{"formula": "CF3 adsorbed on bare Ru(0001)", "case": "coverage 0.99 per nm², intact", "xc": "r2SCAN+rVV10", "shortest C_ads–Ru_surf bond distance [Å]": 2.09, "largest C-F bond length change upon adsorption [Å]": 0.097}
{"formula": "AlCl3 adsorbed on hydroxylated monoclinic HfO2(001), with 7.6 bridging OH per nm²", "case": "coverage 0.95 per nm², intact", "xc": "r2SCAN+rVV10", "remark": "at best metastable, as a reacted form is lower in r2SCAN+rVV10", "adsorbate net charge from Bader analysis [e]": 0.07, "E_vac(after adsorption) − E_vac(before adsorption) [eV]": 0.74}
{"formula": "regular Si-N bond near the interface of nitrided SiO2 on Si(001)", "case": "1.5 Å into the amorphous SiO2 from interface 1, total charge 0, reaction: Si-N + HF → Si-F + H-N", "xc": "r2SCAN+rVV10 + transition-state theory with a kT/h prefactor", "remark": "one path at one site in one model; may include a change elsewhere in the stack; not checked against measurements", "log10 of the ZPE-corrected forward rate constant in s⁻¹ at 125 °C": 4.7, "log10 of the ZPE-corrected forward rate constant in s⁻¹ at 400 °C": 8.3, "log10 kr (s⁻¹, ZPE-corrected, T = 125 °C)": -3.4, "log10 kr (s⁻¹, ZPE-corrected, T = 400 °C)": 3.5}
{"formula": "O-vacancy defect in an a-In-Ga-O film composition of In:Ga = 2:1 (atomic)", "case": "180-atom cell, configuration 5", "xc": "HISS", "remark": "a learned potential made the glass; not checked against measurements; corrected for the glass's own relaxation", "long-range migration barrier from the lowest-energy site, charge state +2 [eV]": 1.11}
{"formula": "non-crystalline InGaZnO₄ formed by cooling at 270 kelvin per picosecond", "case": "In atom (bonded to 5 O at 2.03 to 2.20 Å) (the higher in coupling of 2 such), undefected host, quenched structure no. 3", "xc": "r²SCAN", "remark": "such values missed their lab check, which had only other elements; a learned potential made the glass", "¹¹⁵In quadrupole coupling C_Q (eQV_zz/h) [MHz]": 218, "EFG asymmetry parameter η": 0.44}
{"formula": "TiN(100) (clean surface)", "case": "reaction EtOH → C2H5O* + H* (by C-H scission, with the H going to the surface's N; EtOH = ethanol), surface cell area 1.16 nm², p = 10 Pa", "xc": "transition-state theory on r2SCAN+rVV10", "remark": "this method missed its lab check on sticking probabilities; with estimated vibrations", "log10 of the forward prefactor in s⁻¹ at 250 °C, with the adsorbed state as the initial state": 12.6, "log10 of the rate constant from the adsorbed state in s⁻¹ at 250 °C": 2.2}
{"formula": "amorphous 3:1:2 indium-gallium-zinc oxide", "case": "24 Zn atoms, undefected host, quenched structure no. 1", "xc": "r²SCAN", "remark": "not checked against measurements; a learned potential made the glass", "average initial-state Zn 1s binding energy shift of the 21 atoms coordinated by 4 O, relative to the average over all Zn atoms [eV]": 0.05, "average initial-state Zn 1s binding energy shift of the 3 atoms coordinated by 5 O, relative to the average over all Zn atoms [eV]": -0.34}
{"formula": "cubic CsHgCl₃", "sg": "Pm3̄m", "case": "r2SCAN-optimized geometry", "xc": "r²SCAN", "remark": "without dispersion, so weakly bound layers or chains may lie too far apart; its Fermi surface is small, so slight doping could change this greatly; it has a gap, or nearly one, in some functional, so may be no metal", "Fermi velocity averaged over the Fermi surface [×10⁵ m/s]": 3.73}
{"formula": "gas-phase EI fragmentation HNO₃ + e⁻ → [HONO]⁺ + O + 2e⁻", "case": "parent molecule: nitric acid", "xc": "PBE0-D3(BJ)//ωB97X-D3(BJ)", "Eth (thermochemical, 0 K) [eV]": 14.00}
{"formula": "gaseous BFBr", "case": "name: bromofluoroboron", "xc": "PBE0-D3(BJ)//ωB97X-D3(BJ)", "remark": "not checked against measurements", "vertical IE [eV]": 9.33, "vertical electron affinity [eV]": 0.75, "adiabatic electron affinity Eea [eV]": 1.44, "negative-ion vertical detachment energy [eV]": 2.89}
{"formula": "bare W(110)", "case": "tricarbonyl(trimethylenemethane)ruthenium adsorbed on a full inhibitor layer of pyridine (bound by pyridine → C5H4N* + ½ H2; 4.7 per nm²), less one molecule per cell,, 1.48 nm² cell", "xc": "r2SCAN+rVV10", "remark": "not checked against measurements", "E_ads of the molecule (negative = bound) [eV]": -0.84}
{"formula": "gas-phase dissociative electron attachment e⁻ + SnCl2(NEtMe) → SnCl(NEtMe) + Cl⁻", "xc": "B2GP-PLYP-D3(BJ)//ωB97X-D3(BJ)", "remark": "not checked against measurements", "Eth (thermochemical, 0 K) [eV]": -1.38}
{"formula": "Ba-doped rutile TiO₂ with 2 Ba replacing Ti and 2 O vacancies per 8 formula units", "case": "lowest-energy configuration found, zero stress, space group C2", "xc": "r2SCAN+rVV10", "remark": "not checked against measurements; the rutile cell is probably only metastable; the rutile cell is partly reconstructed; functionals give different space groups; the structure is a saddle, not a minimum", "VBM O fraction": 0.96, "fractional contribution of titanium to the conduction band edge": 0.93, "fractional contribution of oxygen to the conduction band edge": 0.07}
{"formula": "gaseous Sn(NHMe)(NEtMe)", "case": "name: (ethylmethylamido)(methylamido)tin", "xc": "ωB97M-V//ωB97X-D3(BJ)", "contribution of nitrogen 2p atomic orbitals to the molecular orbital that loses an electron on vertical ionization [%]": 76, "contribution of hydrogen 1s atomic orbitals to the molecular orbital that loses an electron on vertical ionization [%]": 12, "contribution of carbon 2p atomic orbitals to the molecular orbital that loses an electron on vertical ionization [%]": 6, "RMS radius of the orbital vacated by vertical ionization [Å]": 1.8}
{"formula": "thermal ALD of iridium from cyclopentadienylbis(ethylene)iridium(I) and N₂H₄ on Ir(211)", "case": "doses: 10 Pa for 2 s then 100 Pa for 10 s, with 5 s purges", "xc": "a mean-field microkinetic model on optB88-vdW//rev-vdW-DF2 (worse than guessing on published processes)", "remark": "this model missed its lab check; every site acts as a step edge in the model; the precursor already loosens a ligand as it lands; the model has no sink for the precursor's carbon, so any that stays limits growth; no growth of Ir, with solid C favoured; that may be false, as this functional puts deposition too far uphill; not yet steady; a gap in growth may be false, as a full layer can jam in the model", "net number of Ir atoms deposited per unit area per cycle at 200 °C [atoms/nm²]": 0.00}
{"formula": "S substituting for Al at the coincidence interface of NiAl(110) with two sheets of graphene", "case": "one solute atom per 1.04 nm², matched at 9:20 surface cells, rotated by 30°, graphene strained by 0.8% and -1.2%", "xc": "rev-vdW-DF2", "remark": "not checked against measurements; an idealized interface, with no sites tried inside the graphene", "solute segregation energy to the energetically preferred site from a substitutional site in bulk NiAl (negative if bound) [eV]": -1.71}